First-principles data

formula	space group	system	theory	remark	result
TiMo₂	-	(110) film, approx. thickness 11 Å, Al instead of the outermost Ti	SOGGA	-	workfunction 4.47 eV
Na₂PtSe₂	#36	-	MACE-MPA-0 (machine-learned potential)	-	volume per atom 23.0 Å³/atom
hafnium diantimonide	#140	(101) face, 9.0-Å-thick slab	HSE06	-	computed bandgap energy 0.00 eV
Ca₆Pt₅Ag	-	(010) film, roughly 7 Å in thickness, a {110} face of the cubic parent, outermost calcium substituted with strontium	HSE06	doubtful	electronic density of states near the Fermi level (within about 0.2 eV) 0.200 states/eV per atom